Task: estimate the r2SCAN-D4//ωB97X-D3(BJ) result for dissociative electron capture by SnCl2(OH)2 in the gas phase giving SnCl2(OH) + OH⁻ (remark: not checked against measurements).
Answer: thermochemical threshold energy at 0 K 1.86 eV

Q: What does ωB97M-V//ωB97X-D3(BJ) give for the gas-phase dissociative electron attachment e⁻ + InMe(NEt2) → InMe⁻ + NEt2 (remark: not checked against measurements)?
A: The thermochemical threshold energy at 0 K is 0.91 eV.

Task: estimate the B2GP-PLYP-D3(BJ)//ωB97X-D3(BJ) result for electron-impact dissociative attachment of WF4Cl2 gas forming WF4Cl and Cl⁻ (remark: not checked against measurements).
Answer: thermochemical threshold energy at 0 K -0.51 eV

Task: estimate the B2GP-PLYP-D3(BJ)//ωB97X-D3(BJ) result for the gas-phase dissociative ionization e⁻ + ZnMe(NEtMe) → Zn(NEtMe)⁺ + CH3 + 2 e⁻ (remark: not checked against measurements).
Answer: thermochemical threshold energy at 0 K 10.36 eV